Within HSE06, an isolated sheet of PbFCl is found to have a theoretical lowest direct band-gap energy E_dir of 5.345 eV and an average two-dimensional elastic modulus E_2D of 51.50 N/m.

SnSi4C5 [P3m1] was studied in GFN1-xTB (tight binding), where its CBM effective mass equals 0.67 m0.

Fe3PdPtNi7 [Pmmm] was studied in PBEsol (remark: without LO-TO splitting), where its highest optical phonon frequency at Γ equals 275 cm⁻¹.

Within B3LYP, delafossite AgScO2 [R-3m] is found to have a bulk modulus K of 126 GPa.